formula, symmetry, functional, C33 [GPa], C44 [GPa], isotropic Poisson ratio (VRH), longitudinal sound velocity v_l (polycrystalline) [km/s], shear sound speed (polycrystalline) [km/s], Debye temperature from elastic constants [K]
IrCoNi2Al4, I4mm, DFT (r2SCAN), 216.3, 138.2, 0.337, 5.994, 2.974, 432.2
Bi₂MgSn₂, #166, DFT-PBEsol, 51.82, 27.56, 0.308, 2.993, 1.576, 170.2